Calculated properties

compound	case	functional	Wiberg bond index of the Sc–N bond to the leaving group	charge of the central Sc in Knizia's intrinsic atomic orbital scheme [e]	q_IAO(leaving N) [e]
second transition state in the aqueous cleavage of the Sc-N bond of ScCl2(H2O)-NHSc(OH)2(H2O) (a cluster model of ScN) by H2O2 (keeping its O-O bond)	3 further explicit waters, etchant at 1 mol/L, a path on which the metal first binds the new group; at this point: H transfer	ωB97M-V/SMD//B3LYP-D4	0.50	1.14	-0.98